DFT results

A neutral arsenic-on-sulfur antisite defect (site 1 of 2) in La4GeAsS2 (space group P2/m) (32-atom cell, from the pure elements) was studied in r2SCAN, where its E_form equals 1.42 eV. A neutral cadmium vacancy in Na6CdGe2 (space group C2/m) (36-atom cell, from the pure elements) was studied in r2SCAN, where its E_form equals 1.30 eV.